| crystal | space group | case | theory | remark | result |
|---|---|---|---|---|---|
| zinc-blende InP | F-43m | (P$_\text{In}$ + N$_\text{P}$) complex, charge +1, spin 1/2, about C3v symmetry, nucleus: P with 1 P at 2.26 Å and 3 In at 2.61 to 2.65 Å, 4.57 Å from the atom with the most spin, mean of 3 alike | DD-PBE0 on HSE06 geometries | this charge is never the stable one | site spin magnetisation (Voronoi-cell integration) 0.014 electrons |
| diamond (carbon) | - | Mn at a substitutional site, charge +1, spin 1, about C3v symmetry, nucleus: C with 4 C at 1.51 to 1.55 Å, 2.56 Å from the atom with the most spin, mean of 12 alike | r²SCAN on HSE06 geometries | - | site spin magnetisation (Voronoi-cell integration) 0.016 electrons |
| HfZrO4 | Pc | W on Hf's site next to a vacancy of O, polar orthorhombic phase, Hf and Zr in alternate (001) planes, charge +3, spin 1/2, on the O site with 2 Hf and 2 Zr at a mean 2.19 Å, about C1 symmetry, nucleus: W with 6 O at 1.81 to 2.13 Å, part of the defect and with the most spin | PBEsol on HSE06 geometries | - | site spin magnetisation (Voronoi-cell integration) 0.629 electrons |
| cubic GaAs | - | (Zn$_\text{Ga}$ + Si$_\text{As}$) complex, charge -1, spin 1/2, about C3v symmetry, nucleus: As with 4 Ga at 2.45 to 2.48 Å, 3.95 Å from the atom with the most spin, mean of 3 alike | r²SCAN on HSE06 geometries | - | site spin magnetisation (Voronoi-cell integration) 0.042 electrons |
| β-Si$_{3}$N$_{4}$ | P6$_{3}$/m | Os$_\text{Si}$, charge +1, spin 1/2, about Cs symmetry, nucleus: Si with 4 N at 1.71 to 1.75 Å, 3.06 Å from the atom with the most spin, mean of 2 alike | r²SCAN on HSE06 geometries | - | site spin magnetisation (Voronoi-cell integration) 0.004 electrons |
| HfO2 | Pca21 | C on O's site next to N on O's site, charge 0, spin 1/2, on the O site with 4 Hf at a mean 2.18 Å and the O site with 4 Hf at a mean 2.18 Å, about C1 symmetry, nucleus: Hf with 6 O at 2.03 to 2.38 Å and 1 C at 2.57 Å, 2.57 Å from the atom with the most spin | DD-PBE0 on HSE06 geometries | the electron may be partly the host's own | site spin magnetisation (Voronoi-cell integration) 0.048 electrons |
| diamond cubic Si | Fd-3m | (Te$_\text{Si}$ + Sn$_\text{Si}$) complex, charge +1, spin 1/2, about C3v symmetry, nucleus: Si with 4 Si at 2.35 to 2.36 Å, 4.49 Å from the atom with the most spin, mean of 3 alike | r²SCAN on HSE06 geometries | probably depends on the cell's size | site spin magnetisation (Voronoi-cell integration) 0.002 electrons |
| hexagonal La$_{2}$O$_{3}$ | P-3m1 | Fe$_\text{La}$, charge +1, spin 3, about Cs symmetry, nucleus: La with 7 O at 2.32 to 2.73 Å, 3.38 Å from the atom with the most spin, mean of 2 alike | HSE | - | site spin magnetisation (Voronoi-cell integration) 0.000 electrons; PAW-sphere p spin population of the atom 0.001 electrons; integrated d spin density inside the atomic PAW sphere -0.002 electrons |
| zinc-blende GaP | F-43m | Cd on Ga's site next to Zn on Ga's site, charge -1, spin 1/2, about Cs symmetry, nucleus: P with 4 Ga at 2.35 to 2.37 Å, 3.73 Å from the atom with the most spin, mean of 2 alike | DD-PBE0 on HSE06 geometries | - | site spin magnetisation (Voronoi-cell integration) 0.026 electrons |
| m-ZrO$_{2}$ | - | (Ta$_\text{Zr}$ + Mg$_\text{Zr}$) complex, charge 0, spin 1/2, about C1 symmetry, nucleus: Mg with 6 O at 2.08 to 2.24 Å, part of the defect, 2.18 Å from the atom with the most spin | HSE | this charge is never the stable one | site spin magnetisation (Voronoi-cell integration) -0.003 electrons; s contribution to the site's PAW-sphere spin magnetisation -0.001 electrons; PAW-sphere p spin population of the atom -0.001 electrons |
| 4H-SiC | P63mc | Sc on Si's site next to interstitial F, 4H polytype, charge +1, spin 1/2, on the quasi-cubic site of Si, about Cs symmetry, nucleus: Si with 4 C at 1.87 to 1.89 Å, 1.87 Å from the atom with the most spin, mean of 2 alike | r²SCAN on HSE06 geometries | - | site spin magnetisation (Voronoi-cell integration) -0.003 electrons |
| α-quartz SiO2 | P3221 | Zr on Si's site next to interstitial Cu, charge +2, spin 1/2, about C1 symmetry, nucleus: Cu with 4 O at 1.88 to 2.28 Å, part of the defect and with the most spin | r²SCAN on HSE06 geometries | - | site spin magnetisation (Voronoi-cell integration) 0.694 electrons |
| ZrSiO4 | I41/amd | Y on Zr's site, charge +1, spin 1, about C1 symmetry, nucleus: Si with 4 O at 1.60 to 1.66 Å, 3.54 Å from the atom with the most spin | DD-PBE0 on HSE06 geometries | - | site spin magnetisation (Voronoi-cell integration) -0.008 electrons |
| diamond-cubic Ge | Fd-3m | Pt$_\text{Ge}$, at the measured lattice, charge -1, spin 1/2, about Cs symmetry, nucleus: Ge with 4 Ge at 2.45 Å, 6.2 Å from the atom with the most spin, mean of 2 alike | HSE | sensitive to the k-mesh | site spin magnetisation (Voronoi-cell integration) 0.035 electrons; s contribution to the site's PAW-sphere spin magnetisation 0.004 electrons; PAW-sphere p spin population of the atom 0.019 electrons; integrated d spin density inside the atomic PAW sphere 0.001 electrons |
| tetragonal SrTiO3 | I4/mcm | Au on Ti's site, charge -2, spin 1/2, about C1 symmetry, nucleus: Ti with 6 O at 1.84 to 2.07 Å, 3.87 Å from the atom with the most spin | HSE | this charge is never the stable one; some of the distortion may be the host's own | site spin magnetisation (Voronoi-cell integration) 0.027 electrons; s contribution to the site's PAW-sphere spin magnetisation 0.002 electrons; PAW-sphere p spin population of the atom 0.004 electrons; integrated d spin density inside the atomic PAW sphere 0.028 electrons |
| wurtzite AlN | P6$_{3}$mc | (Si$_\text{Al}$ + Hf$_\text{Al}$) complex, charge +1, spin 1/2, about C1 symmetry, nucleus: Hf with 5 N at 2.02 to 2.76 Å, part of the defect and with the most spin | DD-PBE0 on HSE06 geometries | sensitive to the k-mesh | site spin magnetisation (Voronoi-cell integration) 0.485 electrons |